Simulation summary

- Ca₃MgO₄ in Pmmm, no. 47: TM calculated max. energy gap near EF 3.885 eV, calculated E_gap (HOMO-LUMO) 3.885 eV
- Cd3ZnS4 in P3m1, Cl substituting for S (site 5 of 8), 1 in 24: hybrid DFT (HSE06) calculated max. energy gap near EF 1.862 eV, calculated E_gap (HOMO-LUMO) 0.000 eV